When P substituting for S in O3-type NaCrS2 (space group R-3m) (25% P) is calculated with AM05 (remark: doubtful: the moment doesn't fit the electron count, so bands are partly filled on this k-mesh), the total spin moment ms of the cell is 5.25 Bohr magnetons and the largest on-site spin moment is 2.987 Bohr magnetons.
We ran SevenNet-l3i5 (machine-learned potential) on ZnRu2Ge (1 1 0) (space group P4/mmm, No. 123) (8.4 Å thick film) and found that its surface energy σ is 1.48 J m-2.
We ran PBEsol on the (110) surface of YSc2N3 (space group I4/mmm) (6.9 Å film) and found that its electron affinity is 3.17 eV.
When Fe2Mn2NaKAs4 (space group Cmm2, No. 35) is calculated with r2SCAN (remark: doubtful: it includes the strain energy of another functional's geometry), the mixing energy relative to KMnFeAs2 and NaMnFeAs2 in the Cmme structure is 9.989 meV/atom.